Calculated properties

* olivine-type Mg2SiS4 (Pnma), Ni on Mg's site, site 4a at 0 0 0: r2SCAN with HSE06 band edges transition level above valence band (-1/-2) 3.76 eV, transition level below conduction band (-1/-2) 0.27 eV
* orthorhombic CaRh2B2(010) slab (Fddd, No. 70), top layer B, then CaRh2: r²SCAN tensile surface stress averaged over directions 2.1 N/m
* Cs2MgCl4 (Pnma), (100) surface, ending in Cs over half a plane of Cl and Cs, from the bulk band edges: HSE06 ionization potential 6.86 eV
* Mg2NiTa2O8 (C2/c), (100) surface, ending in half a plane of Ni over O: r2SCAN+U empty surface states below conduction bottom 1.02 eV, tensile surface stress averaged over directions -2.3 N/m
* cubic lutetium sesquioxide(111) slab, top layer 3 O, then 3 O and 3 O: r²SCAN filled surface states above valence top 0.40 eV, empty surface states below conduction bottom 0.35 eV, tensile surface stress averaged over directions 1.1 N/m
* monoclinic TaVO5 (P21/c, No. 14), substitutional cobalt impurity at the tantalum site, 4e site (0.06, 0.25, 0.36): r2SCAN with HSE06 band edges zero phonon line (electron capture at charge -1) 2.17 eV, relaxation energy (electron capture at charge -1) 0.57 eV, mean phonon energy (electron capture at charge -1) 110 meV, lower bound on the Huang Rhys factor (electron capture at charge -1) 5.2, classical barrier to nonradiative capture (electron capture at charge -1) 1.12 eV, emission peak if radiative (electron capture at charge -1) 1.60 eV
* orthorhombic HfCoP (Pnma, No. 62): r²SCAN nearest neighbours (Co–P) 2.28 Å, nearest neighbours (Hf–P) 2.63 Å
* rhombohedral Ag6SiF12(10-11) slab (R-3, No. 148), top layer F, then Ag, F and Ag: r²SCAN surface energy 0.34 J/m2
* α-Al2O3 (R-3c), F on O's site next to a vacancy of O: HSE06 (remark: F_O–v_O(-2) has rearranged away from the named sites; at or just beyond a band edge in HSE06) transition level above valence band (-2/-3) 8.15 eV, transition level below conduction band (-2/-3) -0.05 eV
* orthorhombic CuGaSeS (I212121, No. 24), missing copper atom: HSE06 transition level above valence band (0/-1) 0.06 eV, transition level below conduction band (0/-1) 1.68 eV
* cubic Ag3Sn2Ge3P6 (I-43m, No. 217), substitutional carbon impurity at the phosphorus site, at the allowed chemical potentials that minimize its formation energy: r2SCAN with HSE06 band edges formation energy with Fermi level in mid gap 2.01 eV
* HfO2 (Pca21), Al on Hf's site next to Sr on Hf's site: r²SCAN metastable transition level above valence band (-2/-3) 0.93 eV
* In2MoO6 (P42/mnm), Mo on In's site: r2SCAN with HSE06 band edges (remark: further charges may be stable; Its formation energy is below zero at every Fermi level, so either the crystal takes up this defect in bulk, or a competing phase that would limit it isn't listed) transition level above valence band (+3/+2) 1.83 eV, transition level below conduction band (+3/+2) 0.49 eV
* hexagonal cadmium monosulfide (P63mc, No. 186), cadmium interstitial: HSE06 (remark: further charges may be stable) transition level above valence band (+2/+1) 1.95 eV, transition level below conduction band (+2/+1) 0.23 eV, transition level above valence band (+1/0) 2.12 eV, transition level below conduction band (+1/0) 0.06 eV
* trigonal Cu2ScGaO4 (P-3m1, No. 164), missing oxygen atom, Wyckoff position 2d (1/3, 2/3, 0.42): r2SCAN with HSE06 band edges (remark: further charges may be stable) transition level above valence band (+2/+1) 0.48 eV, transition level below conduction band (+2/+1) 2.04 eV, transition level above valence band (+1/0) 0.76 eV, transition level below conduction band (+1/0) 1.76 eV
* tetragonal MnCoGa2(100) slab (P4/mmm, No. 123), top layer a half layer of Ga, then MnCo: r²SCAN surface energy 1.76 J/m2